Relaxed structures from a DFT study of the ligand transfer F* + SiCl3(CH3) → Cl* + SiFCl2(CH3), which hands Cl to a top Zn atom (originally bonded to 4 F and 1 O) on fluorinated wurtzite ZnO(10-10), with 11.9 F per nm²

They can include metastable forms and reference structures, such as a clean host or a free molecule. Learned potentials proposed many of the starting structures, and made any amorphous part.

A slab (CCl3F32H3O48SiZn64), relaxed in r2SCAN+rVV10 with the first 72 atoms held:
152
Lattice="12.232 0 0 -5.4269 10.9622 0 0 0 30" pbc="T T F"
F 7.604 2.604 6
F 3.189 5.344 6
F -1.225 8.085 6
F 6.592 10.825 6
F 5.708 0.108 6.566
F 1.293 2.848 6.566
F 9.11 5.589 6.566
F 4.696 8.329 6.566
Zn 0.763 1.065 7.164
Zn 8.58 3.806 7.164
Zn 4.166 6.546 7.164
Zn -0.249 9.287 7.164
Zn 6.806 1.475 7.353
Zn 2.391 4.216 7.353
Zn -2.023 6.957 7.353
Zn 5.794 9.697 7.353
O 2.419 0.333 7.753
O 10.237 3.073 7.753
O 5.822 5.814 7.753
O 1.407 8.554 7.753
F 8.484 0.379 7.923
F 4.069 3.119 7.923
F -0.345 5.86 7.923
F 7.472 8.6 7.923
O 11.643 0.29 8.563
Zn 10.093 1.431 8.645
O 7.228 3.031 8.563
Zn 5.678 4.171 8.645
O 2.813 5.771 8.563
Zn 1.264 6.912 8.645
O -1.601 8.512 8.563
Zn -3.151 9.652 8.645
Zn 3.641 1.34 8.679
Zn -0.774 4.081 8.679
Zn 7.043 6.822 8.679
Zn 2.629 9.562 8.679
F 5.519 0.695 8.988
F 1.105 3.436 8.988
F 8.922 6.176 8.988
F 4.507 8.917 8.988
Zn 12.2 0.006 10.413
Zn 7.785 2.747 10.413
Zn 3.371 5.487 10.413
Zn -1.044 8.228 10.413
O 9.46 1.704 10.505
O 5.045 4.444 10.505
O 0.63 7.185 10.505
O -3.784 9.925 10.505
O 3.331 1.725 10.573
O -1.083 4.466 10.573
O 6.734 7.206 10.573
O 2.319 9.947 10.573
Zn 6.114 0.017 10.766
Zn 1.699 2.757 10.766
Zn -2.716 5.498 10.766
Zn 5.102 8.238 10.766
Zn 9.171 0.023 11.44
Zn 10.832 2.724 11.447
Zn 4.756 2.763 11.44
Zn 0.342 5.504 11.44
Zn 6.417 5.465 11.447
Zn -4.073 8.244 11.44
Zn 2.002 8.205 11.447
Zn -2.412 10.946 11.447
O 0.27 1.677 11.48
O 6.446 1.766 11.519
O 8.087 4.417 11.48
O 2.031 4.507 11.519
O -2.384 7.247 11.519
O 3.673 7.158 11.48
O -0.742 9.898 11.48
O 5.433 9.988 11.519
O 2.479 0.294 13.341
O 8.669 0.387 13.318
Zn 0.792 1.325 13.347
O 4.259 3.132 13.306
Zn 8.624 4.068 13.348
O 5.892 5.776 13.345
O -0.17 5.871 13.309
Zn 4.208 6.809 13.344
O 1.474 8.517 13.341
O 7.654 8.602 13.312
Zn -0.216 9.536 13.338
Zn 6.989 1.409 13.375
O 10.301 3.023 13.352
Zn 2.582 4.148 13.367
Zn -1.846 6.892 13.377
Zn 5.977 9.631 13.375
Zn 3.923 1.374 14.038
Zn -0.502 4.118 14.047
Zn 7.337 6.845 14.058
Zn 2.9 9.603 14.068
O 5.551 0.325 14.184
O 1.139 3.087 14.188
O 8.976 5.81 14.23
O 4.539 8.562 14.205
O 11.671 0.335 14.338
O 7.274 3.074 14.326
O 2.837 5.822 14.316
O -1.564 8.555 14.343
Zn 5.596 4.102 14.424
Zn 1.162 6.855 14.413
Zn -3.245 9.589 14.419
Zn 9.99 1.363 14.452
F 3.32 2.07 15.801
F 6.74 7.511 15.838
F -1.05 4.747 15.863
F 2.293 10.249 15.859
Zn 1.45 2.721 16.078
Zn 9.296 5.423 16.133
Zn 4.859 8.189 16.095
Zn 0.41 10.911 16.082
Zn 0.085 0.05 16.19
Zn 7.877 2.789 16.2
Zn 3.463 5.551 16.16
Zn -0.933 8.295 16.2
O 9.419 1.637 16.317
O 5.005 4.416 16.26
O 0.629 7.162 16.27
O -3.797 9.869 16.27
F 6.153 1.8 16.67
F 1.847 4.498 16.88
F -2.54 7.219 16.88
F 5.279 9.955 16.858
O 0.243 1.722 17.025
O 8.008 4.463 17.025
O 3.674 7.175 17.06
O -0.787 9.943 17.083
Zn 9.028 0.088 17.545
Zn 4.585 2.848 17.457
Zn 0.233 5.639 17.489
Zn 8.019 8.311 17.473
Zn 10.813 2.375 17.645
Zn 6.354 5.211 17.596
Zn 2.022 7.917 17.64
Zn -2.453 10.663 17.661
F 3.434 1.512 18.226
F 6.922 6.952 18.275
F 2.56 9.639 18.301
Cl -1.199 4.38 18.725
F 10.127 1.022 18.849
F 5.493 3.926 18.797
F 1.108 6.721 18.842
F -3.406 9.44 18.825
F 7.458 1.316 18.855
H 7.564 3.902 20.371
Si 7.335 1.49 20.46
H 9.125 3.105 20.683
Cl 5.349 1.343 20.842
C 8.06 3.102 20.921
Cl 2.856 10.883 21.316
H 7.942 3.284 21.989

A slab (CCl3F32H3O48SiZn64), relaxed in r2SCAN+rVV10 with the first 72 atoms held:
152
Lattice="12.232 0 0 -5.4269 10.9622 0 0 0 30" pbc="T T F"
F 7.604 2.604 6
F 3.189 5.344 6
F -1.225 8.085 6
F 6.592 10.825 6
F 5.708 0.108 6.566
F 1.293 2.848 6.566
F 9.11 5.589 6.566
F 4.696 8.329 6.566
Zn 0.763 1.065 7.164
Zn 8.58 3.806 7.164
Zn 4.166 6.546 7.164
Zn -0.249 9.287 7.164
Zn 6.806 1.475 7.353
Zn 2.391 4.216 7.353
Zn -2.023 6.957 7.353
Zn 5.794 9.697 7.353
O 2.419 0.333 7.753
O 10.237 3.073 7.753
O 5.822 5.814 7.753
O 1.407 8.554 7.753
F 8.484 0.379 7.923
F 4.069 3.119 7.923
F -0.345 5.86 7.923
F 7.472 8.6 7.923
O 11.643 0.29 8.563
Zn 10.093 1.431 8.645
O 7.228 3.031 8.563
Zn 5.678 4.171 8.645
O 2.813 5.771 8.563
Zn 1.264 6.912 8.645
O -1.601 8.512 8.563
Zn -3.151 9.652 8.645
Zn 3.641 1.34 8.679
Zn -0.774 4.081 8.679
Zn 7.043 6.822 8.679
Zn 2.629 9.562 8.679
F 5.519 0.695 8.988
F 1.105 3.436 8.988
F 8.922 6.176 8.988
F 4.507 8.917 8.988
Zn 12.2 0.006 10.413
Zn 7.785 2.747 10.413
Zn 3.371 5.487 10.413
Zn -1.044 8.228 10.413
O 9.46 1.704 10.505
O 5.045 4.444 10.505
O 0.63 7.185 10.505
O -3.784 9.925 10.505
O 3.331 1.725 10.573
O -1.083 4.466 10.573
O 6.734 7.206 10.573
O 2.319 9.947 10.573
Zn 6.114 0.017 10.766
Zn 1.699 2.757 10.766
Zn -2.716 5.498 10.766
Zn 5.102 8.238 10.766
Zn 9.171 0.023 11.44
Zn 10.832 2.724 11.447
Zn 4.756 2.763 11.44
Zn 0.342 5.504 11.44
Zn 6.417 5.465 11.447
Zn -4.073 8.244 11.44
Zn 2.002 8.205 11.447
Zn -2.412 10.946 11.447
O 0.27 1.677 11.48
O 6.446 1.766 11.519
O 8.087 4.417 11.48
O 2.031 4.507 11.519
O -2.384 7.247 11.519
O 3.673 7.158 11.48
O -0.742 9.898 11.48
O 5.433 9.988 11.519
O 2.479 0.293 13.344
O 8.671 0.392 13.314
Zn 0.79 1.322 13.348
O 4.259 3.131 13.307
Zn 8.618 4.066 13.346
O 5.885 5.776 13.34
O -0.169 5.873 13.305
Zn 4.202 6.809 13.345
O 1.474 8.515 13.342
O 7.652 8.611 13.309
Zn -0.215 9.535 13.342
Zn 6.991 1.411 13.377
O 10.299 3.026 13.351
Zn 2.583 4.15 13.367
Zn -1.847 6.892 13.378
Zn 5.971 9.633 13.377
Zn 3.926 1.372 14.033
Zn -0.502 4.12 14.041
Zn 7.315 6.86 14.055
Zn 2.902 9.604 14.061
O 5.552 0.326 14.189
O 1.137 3.087 14.188
O 8.952 5.821 14.212
O 4.537 8.56 14.211
O 11.671 0.335 14.34
O 7.274 3.075 14.337
O 2.841 5.818 14.324
Zn 5.597 4.108 14.424
Zn 1.164 6.851 14.417
O -1.56 8.55 14.35
Zn -3.24 9.583 14.42
Zn 9.989 1.365 14.454
F 3.334 2.063 15.808
F -1.088 4.809 15.825
F 6.721 7.52 15.838
F 2.307 10.274 15.837
Zn 1.454 2.714 16.072
Zn 9.245 5.437 16.107
Zn 4.837 8.188 16.109
Zn 0.426 10.906 16.084
Zn 0.081 0.037 16.191
Zn 7.89 2.789 16.209
Zn 3.464 5.551 16.174
Zn -0.925 8.274 16.209
O 9.441 1.653 16.319
O 5.016 4.425 16.259
O 0.625 7.123 16.276
O -3.796 9.854 16.271
F 6.187 1.782 16.721
F 1.843 4.491 16.877
F -2.539 7.205 16.889
F 5.272 9.951 16.865
O 0.289 1.692 17.04
O 8.026 4.453 17.059
O 3.626 7.189 17.066
O -0.773 9.931 17.078
Zn 4.582 2.846 17.423
Zn 0.154 5.563 17.459
Zn 8.019 8.299 17.48
Zn 9.044 0.117 17.561
Zn 10.861 2.397 17.646
Zn -2.451 10.65 17.637
Zn 6.369 5.169 17.658
Zn 1.977 7.903 17.667
F 3.487 1.48 18.239
F -0.941 4.179 18.245
F 6.913 6.945 18.272
F 2.516 9.676 18.261
F 10.167 1.051 18.831
F 5.413 3.919 18.805
F -3.374 9.42 18.823
F 7.476 1.283 19.008
Cl 0.791 6.816 19.283
H 0.058 10.153 19.704
H 4.65 0.697 20.146
C 5.438 0.001 20.436
Si 7.049 0.864 20.51
Cl 3.095 10.659 21.266
H -0.238 10.54 21.41
Cl 6.975 2.601 21.549
